With HSE06 on r²SCAN geometries, we obtain for an O atom (bonded to 2 In and 1 Ga; 2.68 Å from the defect) at an O vacancy holding two H (charge 0; as two H on metals; the missing O was bonded to 2 In and 2 Ga; nearest metals Ga at 2.0 Å, Ga at 2.0 Å, In at 2.6 Å, In at 2.6 Å and Ga at 3.5 Å) in indium gallium oxide (amorphous, 2 In per 1 Ga) (remark: such values missed their lab check; a learned potential made the glass) a ¹⁷O quadrupole coupling C_Q (eQV_zz/h) of 5.64 MHz.

Calculations on an O atom (bonded to 2 Ga; to 1 In and 2 Ga without the defect; 3.74 Å from the defect) at interstitial H (charge -1; as a hydroxyl; nearest metals Ga at 2.4 Å, Ga at 2.5 Å, In at 2.5 Å, Ga at 3.3 Å and Ga at 3.5 Å) in In-Ga-Zn oxide (amorphous, 1:4:1 metal atomic ratio) with DFT (r2SCAN) (remark: such values missed their lab check; a learned potential made the glass; the structure isn't a minimum in HSE06; metals trap two of the electrons, and in HSE06 such forms are almost never as stable as charge +1; includes a lasting rearrangement of the glass; the sign means little, as η is near 1) yield a ¹⁷O quadrupole coupling C_Q (eQV_zz/h) of 4.80 MHz and an asymmetry parameter η of the electric field gradient tensor of 0.98.